Computed values

crystal  space group  case  method  mean NN distance [Å]  slab thickness between the outermost nuclei [Å]  smallest interatomic separation [Å]
AgPbSn  Fmmm  (110) surface plane, 4.9 Å film  DFT-PBEsol  2.879  3.459  2.837